- fluorinated rutile SnO₂(110) surface with F coverage of 9.3 nm⁻², reaction Sn* + 4 F* + 2 PMe3(g) → Sn vacancy + SnF4(PMe3)2(g) at a top Sn atom (originally bonded to 5 O and 1 F), surface unit cell of 1.29 nm²: rev-vdW-DF2//r2SCAN+rVV10 (remark: not checked against measurements; sensitive to the slab's thickness) overall reaction energy per atom removed 2.28 eV
- solid ZrO₂ in P21/c, etch reaction ZrO2(s) + 4 iPrOH(g) → Zr(OiPr)4(g) + 2 H2O(g): r2SCAN+rVV10 (remark: the last uptake includes an O atom's return to its site) overall reaction energy per atom removed 1.69 eV
- solid ScF₃ in Pm-3m, etch reaction ScF3(s) + 2 CH3COOH(g) → ScF(CH3COO)2(g) + 2 HF(g): HSE06-D3(BJ)//r2SCAN+rVV10 (remark: only r2SCAN+rVV10 has a lab check's verdict) overall reaction energy per atom removed 3.07 eV